Simulation summary

r²SCAN gives Fe₂CoPt₃Ni₂ [R3m] a net magnetic moment of 1.27 μB per atom.
vdW-DF3-opt2 gives Ag₂TcF₆ [P3̄m1] (on the lattice of Na2TcF6) (remark: doubtful: the average over energy may be far from the value at the Fermi level itself, and can even change the other way) a density of states within about 0.2 eV of the Fermi level of 1.584 states/eV per atom.
HSE06 gives BaYMn₄P₄ [P4/mmm] (at 4.5 GPa) (remark: doubtful: the cell isn't fully relaxed) a calculated band gap of 0.00 eV.
PBEsol predicts that Sr₃Cu₂Fe₂O₅S₂ [I4/mmm] (+1% biaxial strain in the (001) plane) has a density of states within about 0.4 eV of the Fermi level of 0.319 states/eV per atom, a spin polarisation near the Fermi level of -26.25 %, a largest spin moment on one atom of 3.102 μB, an energy relative to the unstrained cell of 1.633 meV/atom and a mean in-plane stress, positive in tension of 1.943 GPa.
PBEsol predicts that LaAlTa₂O₈ [P2] (remark: doubtful) has a hole mass (harmonic mean over directions) of 2.437 m_e.
PET-OMat-S (machine-learned potential) predicts that Au₂GeSe₃ [Imm2] has a shear modulus (Hill average) of 13.92 GPa, a Young's modulus (Hill average) of 38.46 GPa, a Poisson's ratio (Hill average) of 0.381, a longitudinal speed of sound in a polycrystal of 3.123 km/s, a transverse speed of sound in a polycrystal of 1.368 km/s and an elastic Debye temperature of 154.9 K.
r²SCAN gives lithium silicofluoride [P321] a mean electron effective mass of 0.66 electron masses.
MACE-MPA-0+D3(BJ) (machine-learned potential) gives Mg₂PbO₄ [C2/m] a lowest optical phonon at the zone centre (negative if imaginary) of 92.76 cm⁻¹.
MACE-MPA-0 (machine-learned potential) predicts that PrMo2Si2C [P4/mmm] (-0.75% biaxial strain in the (001) plane) has an energy relative to the unstrained cell of 2.413 meV/atom and a mean in-plane stress, positive in tension of -3.209 GPa.
r2SCAN+rVV10 predicts that Sr2CdO2I2 [C2/m] has a hole mass (harmonic mean over directions) of 1.156 m_e, a shear modulus (Hill average) of 17.95 GPa, a Young's modulus (Hill average) of 46.70 GPa, a Poisson's ratio (Hill average) of 0.301 and a longitudinal speed of sound in a polycrystal of 3.433 km/s.
MS-PBEl gives NbPt₅Zn₂ [I4/mmm] a density of states within about 0.2 eV of the Fermi level of 0.400 states/eV per atom.
PET-OMat-S (machine-learned potential) predicts that YRu₂AsP [I4mm] has a shear modulus (Hill average) of 72.85 GPa, a Young's modulus (Hill average) of 186.2 GPa, an elastic constant C11 of 268.7 GPa, an elastic constant C12 of 123.1 GPa, an elastic constant C13 of 71.58 GPa and an elastic constant C33 of 210.8 GPa.